manganese oxide (Mn5O8) (C2/m) by r2SCAN+U, quasi-harmonic to first order => linear thermal expansion coefficient αc at 300 K calculated with r²SCAN+U 7.0 10⁻⁶/K